Q: What does r2SCAN molecular dynamics give for the recoil ejection of Hf from the surface of monoclinic HfO2(-111) with oxygen replaced by sulfur at 6.9 per nm², starting from the clean surface (Hf bonded to 5 S atoms of the slab and 1.21 Å lower than the highest atom, initial velocity along the outward normal, 1.31 nm² supercell, T = 0 K) (remark: not checked against measurements; it passes close to another atom)?
A: The recoil ejection threshold for Hf leaving as HfS3 is 15.7 eV.

Q: What does r2SCAN molecular dynamics give for the recoil ejection of H from the surface of Si(111), with one H on each top Si atom, then modified (added HF: 1.7 per nm²) (kick along the outward normal to the H atom, which has 1 H-Si bond to the surface and is outermost, 1.15 nm² cell at 0 K) (remark: this method missed its lab check on differences between elements' cohesive energies)?
A: The minimum recoil energy for ejection is 4.36 eV and the threshold recoil energy divided by the unrelaxed removal energy is 1.12.